{"compound": "clean TiN(100) surface", "system": "(1,3-cyclohexadiene)(p-cymene)ruthenium adsorbed on a full inhibitor layer of bis(dimethylamino)dimethylsilane (bound by SiMe2(NMe2)2 → SiC4H12N* + C2H6N*; 1.1 per nm²), less one molecule per cell,, simulation cell cross-section 1.78 nm²", "method": "transition-state theory on rev-vdW-DF2//r²SCAN+rVV10", "remark": "not checked against measurements; with estimated vibrations", "Arrhenius activation energy of molecular desorption (250 °C) [eV]": 1.01, "log10 of the rate constant of molecular desorption in s⁻¹ (150 °C)": 6.9, "log10 of the rate constant of molecular desorption in s⁻¹ (250 °C)": 9.2, "log10 of the rate constant of molecular desorption in s⁻¹ (350 °C)": 10.7}
{"compound": "clean (110) surface of tungsten", "system": "Mo(CO)6 adsorbed on a full inhibitor layer of benzenethiol (bound by PhSH → C6H5S* + ½ H2; 2.0 per nm²), less one molecule per cell,, simulation cell cross-section 1.48 nm²", "method": "transition-state theory on optB88-vdW//r²SCAN+rVV10", "remark": "not checked against measurements; the adsorbed molecule has taken so much charge that it has all but reacted; with estimated vibrations", "Arrhenius activation energy of molecular desorption (250 °C) [eV]": 4.59, "log10 of the rate constant of molecular desorption in s⁻¹ (150 °C)": -35.2, "log10 of the rate constant of molecular desorption in s⁻¹ (250 °C)": -24.7, "log10 of the rate constant of molecular desorption in s⁻¹ (350 °C)": -17.7}
{"compound": "amorphous HfO2 with 6.7 OH per nm²", "system": "trichloro(cyclopentadienyl)hafnium adsorbed on a full inhibitor layer of acetic acid (bound by AcOH + OH* → C2H3O2* + H2O; 6.7 per nm²), less one molecule per cell,, 1.19 nm² cell", "method": "transition-state theory on optB88-vdW//r²SCAN+rVV10", "remark": "not checked against measurements; one patch of a glass that a learned potential made; with estimated vibrations", "Arrhenius activation energy of molecular desorption (250 °C) [eV]": 1.26, "log10 of the rate constant of molecular desorption in s⁻¹ (150 °C)": 3.7, "log10 of the rate constant of molecular desorption in s⁻¹ (250 °C)": 6.6, "log10 of the rate constant of molecular desorption in s⁻¹ (350 °C)": 8.6}
{"compound": "model SiOCH: methylated a-SiO₂, 2.8 Si-CH₃ nm⁻², 1.4 OH nm⁻²", "system": "bis(cyclopentadienyl)nickel adsorbed on a full inhibitor layer of (dimethylamino)trimethylsilane (bound by SiMe3(NMe2) + H* → SiC3H9* + C2H7N; 0.7 per nm²), simulation cell cross-section 1.45 nm²", "method": "transition-state theory on optB88-vdW//r²SCAN+rVV10", "remark": "not checked against measurements; one patch of a glass that a learned potential made; the slab may have a lower form; with estimated vibrations", "Arrhenius activation energy of molecular desorption (250 °C) [eV]": 0.65, "log10 of the rate constant of molecular desorption in s⁻¹ (150 °C)": 8.4, "log10 of the rate constant of molecular desorption in s⁻¹ (250 °C)": 9.9, "log10 of the rate constant of molecular desorption in s⁻¹ (350 °C)": 10.9}